* Cu$_{3}$InS$_{6}$ (space group No. 65): LDA mean density of states in a window of roughly ±0.2 eV centred on E$_{F}$ 0.694 states/eV per atom
* VPdAu (space group No. 47), +1% uniaxial strain along [001]: LDA mean density of states in a window of roughly ±0.2 eV centred on E$_{F}$ 0.801 states/eV per atom
* Au$_{2}$Ag$_{3}$NiIn$_{2}$ (space group No. 38): LDA mean density of states in a window of roughly ±0.2 eV centred on E$_{F}$ 0.383 states/eV per atom
* Cd$_{3}$MnS$_{3}$Se (space group No. 123): r2SCAN (remark: not the ground state) mean density of states in a window of roughly ±0.2 eV centred on E$_{F}$ 0.044 states/eV per atom, spin polarisation in the vicinity of the Fermi level 69.01 %, highest spin magnetic moment among all atomic sites 4.529 Bohr magnetons
* Ba$_{2}$Pd$_{6}$GeAs (space group No. 166): PBEsol mean density of states in a window of roughly ±0.2 eV centred on E$_{F}$ 0.413 states/eV per atom, Voigt–Reuss–Hill shear modulus 26.09 GPa, polycrystalline Young's modulus (Hill) 71.87 GPa, elastic stiffness c11 147.6 GPa, elastic stiffness c12 74.40 GPa, elastic stiffness c13 76.19 GPa
* LaRu$_{2}$FeO$_{6}$ (space group No. 146): OFR2 (remark: doubtful) mean density of states in a window of roughly ±0.2 eV centred on E$_{F}$ 0.504 states/eV per atom, spin polarisation in the vicinity of the Fermi level 82.13 %, highest spin magnetic moment among all atomic sites 3.698 Bohr magnetons
* GeSiC (space group No. 46): r2SCAN+D3(BJ) mean density of states in a window of roughly ±0.2 eV centred on E$_{F}$ 0.347 states/eV per atom
* V4PbC2As (space group P-6m2): HSE06 mean density of states in a window of roughly ±0.2 eV centred on E$_{F}$ 0.493 states/eV per atom, Voigt–Reuss–Hill shear modulus 89.90 GPa, polycrystalline Young's modulus (Hill) 230.2 GPa, elastic stiffness c11 286.9 GPa, elastic stiffness c12 110.6 GPa, elastic stiffness c13 122.5 GPa
* Sr$_{2}$PtCu (space group No. 194), -3% biaxial strain in the (0001) plane: r2SCAN mean density of states in a window of roughly ±0.2 eV centred on E$_{F}$ 0.690 states/eV per atom, E$_{strained}$ − E$_{unstrained}$ 19.39 meV atom⁻¹, average in-plane stress (tensile positive) -3.374 GPa
* 2Ha-TaSe$_{2}$, +2.4% uniaxial strain along [1-100], other dimensions held: MS-PBEl mean density of states in a window of roughly ±0.2 eV centred on E$_{F}$ 0.796 states/eV per atom
* Ca6In2O (space group Fm-3m), -1% biaxial strain in the (110) plane: LDA mean density of states in a window of roughly ±0.2 eV centred on E$_{F}$ 1.083 states/eV per atom
* Hf2Si (space group I4/mcm), +3% uniaxial strain along [100], other dimensions held: r2SCAN mean density of states in a window of roughly ±0.2 eV centred on E$_{F}$ 0.364 states/eV per atom, E$_{strained}$ − E$_{unstrained}$ 13.59 meV atom⁻¹, uniaxial stress σ (positive in tension) 7.699 GPa
* HfCu$_{6}$Sb (space group No. 123): LDA mean density of states in a window of roughly ±0.2 eV centred on E$_{F}$ 0.356 states/eV per atom
* CoIr$_{3}$ (space group No. 221), -1.2% biaxial strain in the (001) plane: WC mean density of states in a window of roughly ±0.2 eV centred on E$_{F}$ 1.395 states/eV per atom, average electron speed at the Fermi level 4.078 10⁵ m/s
* Ti$_{3}$S$_{4}$Te$_{2}$ (space group No. 164), -2.25% biaxial strain in the (0001) plane, other dimensions held: rev-vdW-DF2 mean density of states in a window of roughly ±0.2 eV centred on E$_{F}$ 0.428 states/eV per atom, E$_{strained}$ − E$_{unstrained}$ 11.37 meV atom⁻¹, average in-plane stress (tensile positive) -3.597 GPa
* Cr3Si-type Nb$_{3}$Si, +2.4% uniaxial strain along [001]: r2SCAN mean density of states in a window of roughly ±0.2 eV centred on E$_{F}$ 1.116 states/eV per atom, uniaxial stress σ (positive in tension) 4.299 GPa
* Ti$_{4}$Ni$_{2}$Si$_{3}$Ge (space group No. 38), on the lattice of Ti4Pd2Si3Ge: WC mean density of states in a window of roughly ±0.2 eV centred on E$_{F}$ 0.582 states/eV per atom
* Zr$_{2}$Ru$_{3}$Ni (space group No. 166): PBEsol mean density of states in a window of roughly ±0.2 eV centred on E$_{F}$ 1.099 states/eV per atom
* Fe$_{5}$Co$_{2}$Pd (space group No. 119): r2SCAN-L mean density of states in a window of roughly ±0.2 eV centred on E$_{F}$ 0.800 states/eV per atom, spin polarisation in the vicinity of the Fermi level -68.53 %, highest spin magnetic moment among all atomic sites 2.766 Bohr magnetons
* URuSn$_{5}$ (space group No. 123): PBEsol mean density of states in a window of roughly ±0.2 eV centred on E$_{F}$ 1.294 states/eV per atom, spin polarisation in the vicinity of the Fermi level 61.93 %, Voigt–Reuss–Hill shear modulus 45.57 GPa, polycrystalline Young's modulus (Hill) 117.9 GPa, elastic stiffness c11 154.9 GPa, elastic stiffness c12 62.85 GPa
* Tl5Sn3 (space group P4/mmm): WC mean density of states in a window of roughly ±0.2 eV centred on E$_{F}$ 0.505 states/eV per atom
* YCu$_{2}$AlGa (space group No. 107), at 20 GPa: vdW-DF2 mean density of states in a window of roughly ±0.2 eV centred on E$_{F}$ 0.499 states/eV per atom
* Ta$_{6}$Mo (space group No. 139), at 1.5 GPa: OFR2 mean density of states in a window of roughly ±0.2 eV centred on E$_{F}$ 1.170 states/eV per atom
* AuAsSe (space group P21/m), at 6 GPa: LDA (remark: doubtful) mean density of states in a window of roughly ±0.2 eV centred on E$_{F}$ 0.347 states/eV per atom